r²SCAN run on monoclinic Cd₂Sn₂PSb₃ (C2, #5), (001) biaxial strain, ε = -1.2% finished: longest Sn–neighbour distance in the first coordination sphere = 2.838 Å, out-of-plane strain ε_⊥ for the (001) orientation = 1.139 %
r²SCAN run on beta-SnS (Cmcm), -2% biaxial strain in the (010) plane finished: longest Sn–neighbour distance in the first coordination sphere = 2.859 Å, out-of-plane strain ε_⊥ for the (010) orientation = 1.142 %